Simulation summary

| crystal | symmetry | system | measured | functional | remark | result |
|---|---|---|---|---|---|---|
| tetragonal Ga<sub>5</sub>Mn<sub>2</sub> | P4/mbm | - | - | the RPA on formation and cohesion (on r2SCAN's orbitals) | from α-Mn | formation energy by the RPA -0.143 eV per atom |
| tetragonal AlInLi<sub>2</sub>S<sub>4</sub> (110) | I-4 | - | - | DFT-r2SCAN | - | surface energy 0.63 J/m2 |
| lithium niobite (LiNbO<sub>2</sub>) | - | (0001) surface | - | r2SCAN+rVV10 | may be polar | surface energy 2.49 J/m2 |
| cubic SnAc<sub>3</sub>I<sub>3</sub> | I4<sub>1</sub>32 | - | - | r2SCAN+rVV10 | - | density 6.59 g/cm³; energy above competing phases -11 meV/atom; cohesive energy 4.11 eV/atom; states at Fermi level 0.39 per eV per atom |
| monoclinic Sn<sub>5</sub>S<sub>6</sub> (110) | C2/m | - | - | r2SCAN+rVV10 | - | work function 4.60 eV |
| Hg3AsBr3 | P-3m1 | - | - | DFT-HSE06 | - | calculated least direct gap 1.51 eV |
| Cr6O11 | P-1 | - | - | r2SCAN+U+rVV10 | - | density 4.98 g/cm³; energy above competing phases 14 meV/atom; states at Fermi level 0.27 per eV per atom |
| tetragonal Co<sub>4</sub>Fe<sub>5</sub> (100) | I4/mmm | - | - | DFT-r2SCAN | - | surface energy 2.88 J/m2 |
| SrIn2I8 | C2/m | (110) surface | - | r2SCAN+rVV10 | - | surface energy 0.08 J/m2 |
| tetragonal Rb<sub>4</sub>OBr<sub>2</sub> | I4/mmm | - | - | r2SCAN+rVV10 | - | bulk modulus 17 GPa |
| monoclinic Ir<sub>5</sub>Mn (001) | C2/m | - | - | DFT-r2SCAN | - | surface energy 2.32 J/m2 |
| orthorhombic NiLaLi | Pnma | - | - | DFT-r2SCAN | - | density 5.52 g/cm³; energy above competing phases 65 meV/atom; cohesive energy 3.50 eV/atom; states at Fermi level 0.61 per eV per atom |
| LaNbGe3 | P63/mmc | - | - | DFT-r2SCAN | - | bulk modulus 109 GPa |
| HgCr2Se3S | Imm2 | - | - | DFT-r2SCAN | - | largest atomic moment 2.88 μB; magnetisation 0.46 T; lead of parallel spins over the best other order 11 meV per magnetic atom |
| orthorhombic RhMn<sub>2</sub> (130) | Cmcm | - | - | DFT-r2SCAN | - | surface energy 1.94 J/m2 |
| wollastonite-2M (calcium metasilicate) | - | - | - | DFT-HSE06 | - | calculated band gap 6.71 eV |
| trigonal TiHf<sub>2</sub>N<sub>3</sub> | P-3m1 | - | - | DFT-r2SCAN | - | energy of formation -1.88 eV/atom |
| cubic NiCaNaH<sub>6</sub> | F-43m | - | - | the RPA on a reaction (on r2SCAN's orbitals) | - | energy to give off H2 by the RPA -0.20 eV per molecule |
| TiTaN | P3m1 | (01-12) surface | - | DFT-r2SCAN | - | surface energy 2.85 J/m2 |
| Ag2HgGeO4 | Fmm2 | - | - | DFT-r2SCAN | - | energy of formation -0.75 eV/atom |
| Li2SrBr4 | C2/m | - | - | r2SCAN+rVV10 | - | density 3.36 g/cm³; energy above competing phases 53 meV/atom; cohesive energy 3.57 eV/atom |
| monoclinic MoW<sub>3</sub>V<sub>6</sub> | P2<sub>1</sub>/m | - | - | DFT-r2SCAN | - | largest atomic moment 0.93 μB; magnetisation 0.11 T; size of the spin polarisation at Fermi level 24 %; lead of parallel spins over the best other order 15 meV per magnetic atom |
| monoclinic Cr<sub>3</sub>Al<sub>3</sub>Li<sub>4</sub>Sb<sub>2</sub>O<sub>16</sub> (100) | Cm | - | - | r2SCAN+U | - | surface energy 1.16 J/m2 |
| orthorhombic MgSiN2 | Pna21 | - | density = 3.12 g/cm³ (X-ray density, X-ray powder diffraction) | DFT-r2SCAN | - | density 3.15 g/cm³; energy above competing phases -215 meV/atom; cohesive energy 5.36 eV/atom |
| Ho2Au3 | I4/mmm | - | - | DFT-r2SCAN | - | density 14.35 g/cm³; energy above competing phases 23 meV/atom; states at Fermi level 0.46 per eV per atom |
| hexagonal GaZnMn (10-11) | P6<sub>3</sub>/mmc | - | - | DFT-r2SCAN | - | work function 4.29 eV |
| monoclinic SbO<sub>5</sub>P | C2/c | - | - | DFT-HSE06 | - | calculated least direct gap 4.84 eV |
| monoclinic Li<sub>4</sub>Ni<sub>3</sub>CoP<sub>4</sub>O<sub>16</sub> | Pm | - | - | r2SCAN+U | - | calculated band gap 3.51 eV |
| Fe2Co13 | P-1 | (02-3) surface | - | DFT-r2SCAN | - | surface energy 2.42 J/m2 |
| C54 TiGe2 | Fddd | - | - | DFT-PBEsol | - | shear modulus 94 GPa; Young's modulus 225 GPa |
| quaternary Heusler MnFeCoGa | F-43m | - | - | r2SCAN+DMFT at 600 K with a fixed double counting | - | magnetic ions' share of the states at the poorer edge of the gap by DMFT, taken as 0 if there is no gap or a wide band sets it 0.00 %; mean lasting moment of the Fe atoms by DMFT 0.81 μB |
| montebrasite (LiAlPO<sub>5</sub>H) | - | - | - | DFT-HSE06 | - | calculated least direct gap 7.97 eV |